Calculations on a parallel bilayer of CdI2-type ZnBr2 on SnS2 with its upper layer shifted 5/12 of the cell's long diagonal from AbC CaB stacking (sites lettered from the bottom, anions in capitals, strained to a common lattice, AbC AbC is at 1/3) with r2SCAN+rVV10 (remark: not checked against measurements) yield a stacking energy relative to AbC AbC of 7.34 meV per unit cell, a vertical distance between the nearest atomic planes of adjacent layers of 3.264 Å and a potential step ΔV (upper minus lower vacuum) of 89.5 mV.

With r2SCAN+rVV10, we obtain for a ZrSSe (S-Zr-Se from the bottom) on ZrS2 bilayer midway between AbC AbC and AbC BcA stacking (sites lettered from the bottom, anions in capitals, strained to a common lattice) (remark: not checked against measurements) a stacking energy relative to AbC AbC of 23.51 meV per unit cell, a vertical distance between the nearest atomic planes of adjacent layers of 3.149 Å and a potential step ΔV (upper minus lower vacuum) of -50.6 mV.

With DFT-LDA, we obtain for PtSSe(Se-Pt-S)/PtS2 in AbC BcA stacking, PtSSe on top and its atoms listed from the bottom (sites lettered from the bottom, anions in capitals, strained to a common lattice) (remark: not checked against measurements) a stacking energy relative to AbC AbC of 65.75 meV per unit cell, a vertical distance between the nearest atomic planes of adjacent layers of 2.944 Å, a potential step ΔV (upper minus lower vacuum) of -500.1 mV, an interlayer shear frequency ωS in the rigid-layer model of 13.6 1/cm and a LB mode frequency (rigid-layer approximation) of 30.4 1/cm.

With HSE06-D3(BJ) on r2SCAN+rVV10 geometries, we obtain for a bilayer of SnSSe (S-Sn-Se from the bottom) on ZrSe2 in AbC BcA stacking (sites lettered from the bottom, anions in capitals, strained to a common lattice) (remark: not checked against measurements; sensitive to the layer spacing, which this method didn't relax) a stacking energy relative to AbC AbC of 32.94 meV per unit cell.

Calculations on a parallel bilayer of GeI2 with its upper layer shifted 1/6 of the cell's long diagonal from AbC CaB stacking (sites lettered from the bottom, anions in capitals, AbC AbC is at 1/3) with r2SCAN+rVV10 (remark: not checked against measurements) yield a stacking energy relative to AbC AbC of 46.31 meV per unit cell and a vertical distance between the nearest atomic planes of adjacent layers of 3.841 Å.

With r2SCAN+rVV10, we obtain for a heterobilayer of PtSSe atop SnS2 obtained from AbC CaB stacking by shifting the upper layer 7/12 of the cell's long diagonal, S-Pt-Se from the bottom (sites lettered from the bottom, anions in capitals, strained to a common lattice, AbC AbC is at 1/3) (remark: not checked against measurements) a stacking energy relative to AbC AbC of 12.10 meV per unit cell, a vertical distance between the nearest atomic planes of adjacent layers of 3.047 Å and a potential step ΔV (upper minus lower vacuum) of 652.6 mV.

Calculations on parallel AbC BcA-stacked bilayer ZnI2 (CdI2-type) (sites lettered from the bottom, anions in capitals) with r2SCAN+rVV10 (remark: not checked against measurements) yield a stacking energy relative to AbC AbC of 3.03 meV per unit cell.